DFT results

r2SCAN+U gives BiNiB3O7 [Aem2, #39] a largest spin moment within a sphere of 1.68 μB and a best other order less best altermagnet of -0.3 meV per magnetic atom.
r2SCAN gives Sr2CoZnN [P4/mmm] a mean Bader charge (Sr) of 1.29 e, a mean Bader charge (Co) of 0.03 e, a mean Bader charge (Zn) of -1.07 e and a mean Bader charge (N) of -1.54 e.